We ran r²SCAN on PdPtBi2O8 (P2/m) (-1% biaxial strain in the (100) plane) (remark: doubtful: the cells may differ in a second way, such as a distortion that only some of them made, so their differences needn't come from the stated change) and found that its N(E) within ~0.4 eV of E<sub>F</sub> is 0.319 states/eV per atom.

When hydrogen chloride (Pnma, orthorhombic) is calculated with HSE06+D3, the CBM effective mass is 0.49 m₀.

We ran r²SCAN on ScHf2Fe9 (R-3m) (-4.5% uniaxial strain along [0001]) and found that its net spin moment is 1.47 μ_B/atom.

We ran LDA on ordered Sn<sub>0.5</sub>Si<sub>0.5</sub>N (P-6m2, hexagonal) and found that its E<sub>form</sub> is 0.23 eV/atom.